DFT results

## clean monoclinic HfO₂(1̄11), reaction CCTBA → CO* + C11H10Co2O5* (dissociative adsorption), 1.31 nm² surface cell
RPBE//r2SCAN+rVV10 results
remark: r2SCAN+rVV10 missed its lab check on barriers; a higher saddle may lie on the way; a lower path may exist; a more strongly bound state lies off this path
Ea from the adsorbed state: 3.32 eV
effective energy barrier (largest climb from any state to any later state on the path): 3.97 eV

## H-terminated Si(100)-(2×1) with one H per dimer atom, reaction Si-H* + AlMe2Cl → Si-Me* + AlHMeCl (ligand's swap with surface hydrogen), 1.18 nm² supercell
HSE06-D3(BJ)//r2SCAN+rVV10 results
remark: not checked against measurements
activation energy Ea measured from the adsorbed state: 1.07 eV
ETS relative to the separated reactants: 0.36 eV
reverse activation barrier Ea,r with respect to the adsorbed products: 1.00 eV
overall ΔE‡ including the desorption step (greatest rise from any state to any that follows it): 1.07 eV

## OH-terminated α-cristobalite SiO₂(101) with 4.9 OH nm⁻² as single silanols, reaction O-SiHMe2* + H2O → O-SiMe2(OH)* + H2 (co-reactant's ligand exchange; following O-H* + SiH2Me2 → O-SiHMe2* + H2; the grafted Si is bonded to one O of the surface), 1.63 nm² supercell
HSE06-D3(BJ)//r2SCAN+rVV10 results
remark: r2SCAN+rVV10 missed its lab check on barriers
activation energy Ea measured from the adsorbed state: 1.52 eV
ETS relative to the separated reactants: 0.87 eV
reverse activation barrier Ea,r with respect to the adsorbed products: 2.24 eV

## Ge(111) surface with each topmost Ge atom bonded to one H atom, etch step (*Ge)GeCl3 + HF(g) + H2O(g) → *GeH + GeCl3F(g) + H2O(g) (HF breaking the last Ge-Ge back bond, with H2O as the proton's relay), 1.25 nm² surface cell
r2SCAN+rVV10 results
remark: this method missed its lab check on barriers
Ea (from the adsorbed state): 2.41 eV
barrier height relative to the separated reactants: 1.50 eV
reverse activation barrier with respect to the adsorbed final state: 1.51 eV

## β-ZrF₄(100) + 1 ZrF₄ unit, ligand transfer F* + AlCl(CH3)2 → Cl* + AlF(CH3)2, which hands Cl to the added Zr atom (originally bonded to 6 F), 1.54 nm² surface cell
r2SCAN+rVV10 results
remark: this method missed its lab check on barriers; a higher saddle may lie on the way; a lower path may exist; the saddle may be that of another motion
Ea from the adsorbed state: 0.42 eV
TS energy relative to separated reactants: -1.22 eV
reverse barrier height referenced to the adsorbed products: 0.67 eV
Ea,overall (largest rise from any state to a later one, incl. desorption): 2.04 eV

## otherwise unpassivated AlSb(110) surface, reaction C2H5* + H* → C2H6(g) (recombinative desorption) at two bonded surface atoms (Al-C2H5 and Sb-H), 1.61 nm² surface cell
ωB97M-V//r2SCAN+rVV10 results
remark: r2SCAN+rVV10 missed its lab check on barriers
energy barrier: 1.43 eV
Eb,rev referenced to the adsorbed products: 1.78 eV

## hydroxyl-covered α-Al₂O₃(0001) surface bearing 15.3 bridging OH groups nm⁻², reaction O-H* + FeCp2 → O-Fe(C5H5)* + CpH (first ligand exchange), 1.37 nm² surface cell
HSE06-D3(BJ)//r2SCAN+rVV10 results
remark: r2SCAN+rVV10 missed its lab check on barriers; a spin crossing wasn't calculated; its electronic state is in doubt
Ea from the adsorbed state: 3.17 eV
transition state energy with respect to the isolated reactants: 2.33 eV
Eb,rev referenced to the adsorbed products: 1.67 eV
Ea,overall incl. desorption (largest energy increase from any state to a later one): 3.17 eV

## bare Pt(111) facet, reaction W(CO)5* → W(CO)4* + CO* (further dissociation; following W(CO)6 → W(CO)5* + CO*; the grafted W is bonded to four Pt of the surface), 1.07 nm² surface cell
RPBE//r2SCAN+rVV10 results
remark: not checked against measurements; its electronic state is in doubt
energy barrier: 0.11 eV
reverse barrier: 0.17 eV

## bare cubic zinc-blende ZnS(110), etch step SF4(g) → F (on 1 Zn) + SF3 (on 1 S and 1 Zn) (SF4 breaking its S-F bond), 1.22 nm² surface cell
r2SCAN+rVV10 results
remark: not checked against measurements
Ea from the adsorbed state: 1.23 eV
TS energy relative to separated reactants: 0.53 eV
reverse barrier: 0.66 eV
overall activation barrier (maximum energy increase from any state to a subsequent one): 1.23 eV

## β-Si₃N₄(0001) with 6.0 surface NH₂ and 6.0 surface NH species per square nanometre, reaction N-H* + MoCl5 → N-MoCl4* + HCl (first ligand exchange), 1.50 nm² surface cell
HSE06-D3(BJ)//r2SCAN+rVV10 results
remark: r2SCAN+rVV10 missed its lab check on barriers; a lower path may exist
highest minimum-to-saddle barrier: 0.29 eV

## amorphous InGaZnO₄ with 6.9 × 10¹⁴ OH groups/cm², reaction OH* + H2S → SH* + H2O (surface group's replacement), 1.16 nm² supercell
rev-vdW-DF2//r2SCAN+rVV10 results
remark: not checked against measurements; a higher saddle may lie on the way; one patch of a glass that a learned potential made; other bonds change too; the saddle covers only a later part of the step
highest minimum-to-saddle barrier: 0.41 eV
ETS relative to the separated reactants: -0.34 eV
overall ΔE‡ including the desorption step (greatest rise from any state to any that follows it): 0.96 eV

## amorphous Na₂Si₂O₅ network, reaction Si-O + HF → Si-F + H-O of one molecule with one Si-O bond, site selected as typical, Si–O distance 1.61 Å, first shell of 4 O for the attacked Si and 2 Si for the leaving O, Si–O–Si = 162°
PBE0-D3(BJ) on r2SCAN+rVV10 geometries results
remark: barely checked against measurements; a learned potential made the glass; other bonds change too; probably about 0.2 eV too low, to judge by coupled cluster on molecules; the search is unsure in glasses with a metal; includes the molecule's move from another atom, where it may react more easily; leaves out any barrier to the bond's final parting; a higher saddle may lie on the way
ΔE‡ relative to the molecule's lowest minimum beside the bond: 0.99 eV

## amorphous MgSiO₃ network, reaction Mg-O + NH3 → Mg-NH2 + H-O of one molecule with one Mg-O bond, for one 1.91 Å bond chosen for a low-energy transition state, attacked Mg bonded to 5 O, leaving O bonded to 1 Si and 2 Mg at 88° and 170° to that bond
r2SCAN+rVV10 results
remark: barely checked against measurements; a learned potential made the glass; other bonds change too; probably about 0.2 eV too low, to judge by coupled cluster on molecules; the search is unsure in glasses with a metal; includes the molecule's move from another atom, where it may react more easily; the attacked bond doesn't fully break
ΔE‡ relative to the molecule's lowest minimum beside the bond: 1.20 eV

## amorphous La₂Hf₂O₇ network, reaction La-O + NH3 → La-NH2 + H-O of one molecule with one La-O bond, bond with min. ETS among those tested
rev-vdW-DF2 on r2SCAN+rVV10 geometries results
remark: barely checked against measurements; a learned potential made the glass; probably about 0.2 eV too low, to judge by coupled cluster on molecules; the search is unsure in glasses with a metal
ΔE‡ relative to the molecule's lowest minimum beside the bond: 0.18 eV

## TiN(100) surface, no adsorbates or surface termination groups, reaction WF6 → WF5* + F* (dissociative adsorption), 1.16 nm² surface cell
RPBE//r2SCAN+rVV10 results
remark: r2SCAN+rVV10 missed its lab check on barriers; its electronic state is in doubt; the path was followed in a higher electronic state
Ea from the adsorbed state: 0.47 eV
transition state energy with respect to the isolated reactants: -0.86 eV
reverse barrier: 1.83 eV

## (110) MgF₂, ligand transfer F* + SiCl3(CH3) → Cl* + SiFCl2(CH3), which hands Cl to a top Mg atom (originally bonded to 5 F), 1.58 nm² surface cell
RPBE//r2SCAN+rVV10 results
remark: r2SCAN+rVV10 missed its lab check on barriers
Ea from the adsorbed state: 0.91 eV
TS energy relative to separated reactants: 0.96 eV
reverse barrier height referenced to the adsorbed products: 0.33 eV

## hydroxylated bixbyite Y2O3(111), with 3.1 bridging OH per nm², etch step HBr(g) → Br (on 1 Y) + H (on 1 O) (HBr splitting its H-Br bond, starting over Y and O), 1.94 nm² cell
r2SCAN+rVV10 results
remark: not checked against measurements; no saddle was found
energy barrier from the start of the reaction path: 0.00 eV

## uncovered Cu₂O (111) crystal face, etch step *Cu + *OH + HCl(g) → *Cu-Cl + H2O(g) (HCl turning OH into H2O; once the site has reacted with 1 HCl), 1.24 nm² surface cell
RPBE//r2SCAN+rVV10 results
remark: not checked against measurements; a barrierless path may exist; a higher saddle may lie on the way; other bonds change too; the saddle covers only a later part of the step; the surface is metastable, as it has a lower form
Ea (from the adsorbed state): -0.01 eV
barrier height relative to the separated reactants: -0.01 eV
effective activation energy Ea,eff (largest rise from any state to any subsequent state, desorption included): 0.01 eV

## H-passivated InN(0001) (2×2) surface with N adatoms, reaction GeH4(g) + H* → GeH3* + H2(g) (exchange with a surface group; the molecule's H atom bonds to the surface group's H atom, and the rest of the molecule stays on the surface) at a surface N adatom, 1.30 nm² surface cell
rev-vdW-DF2//r2SCAN+rVV10 results
remark: not checked against measurements
Ea from the adsorbed state: 1.53 eV
transition state energy with respect to the isolated reactants: 1.28 eV
ΔE‡_rev (referenced to an intermediate): 2.11 eV
Ea,overall incl. desorption (largest energy increase from any state to a later one): 1.53 eV

## a-Ta₂O₅ surface, OH coverage 4.7 nm⁻², reaction O-Zr(C5H5)(NMe2)2* + H2O → O-Zr(C5H5)(NMe2)(OH)* + HNMe2 (co-reactant's ligand exchange; following O-H* + ZrCp(NMe2)3 → O-Zr(C5H5)(NMe2)2* + HNMe2; the grafted Zr is bonded to one O of the surface; one surface proton has also moved), 1.27 nm² surface cell
HSE06-D3(BJ)//r2SCAN+rVV10 results
remark: r2SCAN+rVV10 missed its lab check on barriers; a barrierless path may exist; a lower path may exist; one patch of a glass that a learned potential made; the starting surface has a lower form
energy barrier measured from an intermediate: 0.63 eV
transition state energy with respect to the isolated reactants: -0.53 eV

## clean (111)B surface of InAs with 2×2 reconstruction, reaction In(CH3)3(g) → In(CH3)2* + CH3* (dissociative adsorption) at two atoms of one trimer (bare As and bare As), 1.92 nm² surface cell
r2SCAN+rVV10 results
remark: this method missed its lab check on barriers
Ea from the adsorbed state: 1.14 eV
transition state energy with respect to the isolated reactants: 0.46 eV
effective energy barrier (largest climb from any state to any later state on the path): 1.14 eV

## amorphous GeSe network, reaction Ge-Se + H2 → Ge-H + H-Se of one molecule with one Ge-Se bond, on average for 3 bonds taken as representative
r2SCAN on r2SCAN+rVV10 geometries results
remark: barely checked against measurements; a learned potential made the glass; probably about 0.2 eV too low, to judge by coupled cluster on molecules; many such bonds gave no path; at some sites the attacked bond doesn't fully break
ΔE‡ relative to the molecule's lowest minimum beside the bond: 1.57 eV

## bare (101̄0)-oriented wurtzite ZnO surface, etch step *ZnF + HF(g) → *ZnF-F + H (on 1 O), where F is shared with Zn (HF splitting its H-F bond; once the site has reacted with 1 HF), 1.34 nm² surface cell
HSE06-D3(BJ)//r2SCAN+rVV10 results
remark: not checked against measurements; a barrierless path may exist; a higher saddle may lie on the way; a lower path may exist
Ea (from the adsorbed state): 0.67 eV
barrier height relative to the separated reactants: -0.38 eV
reverse barrier: 0.60 eV

## otherwise clean AlN(10-10), reaction H2(g) + Cl* → H* + HCl(g) (exchange with a surface group; the molecule's H atom bonds to the surface group's Cl atom, and the rest of the molecule stays on the surface) at a surface Al atom, a neighbouring N bears H, 1.23 nm² cell
ωB97M-V//r2SCAN+rVV10 results
remark: not checked against measurements; no saddle was found
Ea from the adsorbed state: 2.72 eV